First-principles data

We ran r²SCAN on boron trapped by the aluminum vacancy in vanadium aluminum carbide (P63/mmc, hexagonal) (B coordinated by 6 V and 6 Al) and found that its vibrational energy ħω of B in the fixed host (lowest of three modes) is 12 meV, its vibrational energy ħω of B in the fixed host (middle of three modes) is 12 meV and its vibrational energy ħω of B in the fixed host (highest of three modes) is 33 meV. When interstitial B diffusion in vanadium monocarbide (Fm-3m, cubic) (rate-limiting transition state for 3D diffusion, B adjacent to 2 C) is calculated with r²SCAN (remark: run without spin, though r2SCAN would give the crystal moments), the vibrational energy ħω of B in the fixed host (lower of two modes across the path) is 116 meV and the vibrational energy ħω of B in the fixed host (higher of two modes across the path) is 148 meV.